First-principles data

| Compound | Space group | System | observed | Method | Remark | Result |
|---|---|---|---|---|---|---|
| GaZnRu$_2$Sc$_4$ | No. 166 | substitutional Ag impurity at the Zn site (AgZn), 1/4 substitution | - | MACE-MPA-0 (machine-learned potential) | - | substitution energy E$_{sub}$ 0.22 eV |
| PtGaGe | F-43m | Au substituting for Pt, 1 in 8 | - | DFT (r2SCAN) | - | near-Fermi-level density of states (DOS, window half-width ≈ 0.4 eV) 0.275 states/eV per atom |
| HgMgS$_2$(0 1 0) surface | No. 33 | d$_{slab}$ = 8.1 Å | - | hybrid DFT (HSE06) | - | E$_{surf}$ 0.35 J/m2 |
| Cs$_2$Po$_5$(0 0 1) surface | No. 12 | d$_{slab}$ = 10.6 Å | - | hybrid DFT (HSE06) | - | ionization potential 3.50 eV |
| In$_2$AuPt$_2$La$_3$Mg | No. 38 | - | - | DFT-PBEsol | - | atomic volume 23.5 Å3/atom |
| Nb$_3$TiC$_2$As$_2$ | No. 156 | - | - | DFT-PBEsol | - | elastic constant C$_{33}$ 362.2 GPa; elastic constant C$_{44}$ 184.7 GPa; Poisson's ratio (Voigt–Reuss–Hill average) 0.235; isotropic aggregate V$_P$ 7.245 km s⁻¹; polycrystalline shear wave velocity 4.266 km s⁻¹; Debye temperature from elastic constants 587.8 K |
| ZnN$_6$ | No. 5 | substitutional F impurity at the N site (FN) (site 4 of 8), F doping level: 2.78% | - | DFT-PBEsol | - | theoretical largest energy gap near the Fermi level 0.953 eV; theoretical highest occupied to lowest unoccupied eigenvalue gap 0.953 eV |
| monazite-type anhydrous calcium sulfate | - | - | CaSO4 (orthorhombic, Cmcm): formation enthalpy = -1434.1 kJ/mol (298 K) | DFT-PBEsol | - | ΔE$_f$ -2.29 eV per atom |
| BaMg | P4/mmm | (101) surface, 12.1 Å film | - | DFT (r2SCAN) | - | theoretical E$_{gap}$ 0.00 eV |
| W$_3$NbSe$_8$ | No. 44 | substitutional Sb impurity at the W site (SbW) (site 1 of 2), 1/6 substitution | - | hybrid DFT (HSE06) | doubtful: it includes the strain energy of another functional's geometry | substitution energy E$_{sub}$ 3.73 eV |
| LaRuIn5 | P4/mmm | neutral Ru interstitial, 28-atom cell | - | DFT-PBEsol | - | near-Fermi-level density of states (DOS, window half-width ≈ 0.4 eV) 0.492 states/eV per atom |
| La2Rh2In | P4/mbm | (100) surface, 3.8 Å film | - | hybrid DFT (HSE06) | - | near-Fermi-level density of states (DOS, window half-width ≈ 0.2 eV) 0.598 states/eV per atom |
| tetragonal Cs2TaBrI5 | I4mm | - | - | DFT-PBEsol | - | near-Fermi-level density of states (DOS, window half-width ≈ 0.4 eV) 0.714 states/eV per atom |
| Pb$_5$SSe$_2$Te$_2$(1 0 0) surface | No. 107 | d$_{slab}$ = 9.3 Å | - | DFT (r2SCAN) | - | E$_{vac}$ − E$_{CBM}$ 3.63 eV |
| W$_3$Ta$_2$S$_8$Se$_2$ | No. 8 | - | - | DFT (r2SCAN) | doubtful: it includes the strain energy of another functional's geometry | ΔE$_f$ -0.98 eV per atom |
| Ir$_2$CoMo$_2$Si$_4$ | No. 44 | - | - | DFT (r2SCAN) | - | crystal density 9.015 g/cm³; ⟨d$_{NN}$⟩ 2.394 Å; a 4.035 Å; b-axis length 11.91 Å; length of lattice vector c 5.731 Å; average distance from Co to its 8 nearest neighbors 2.385 Å |